Computed values

MEAM (force field) predicts that Pd2Ni3 intermetallic (C2/m) has a Hill-averaged shear modulus G_H of 64.55 GPa and a Young's modulus E in the Hill approximation of 173.7 GPa.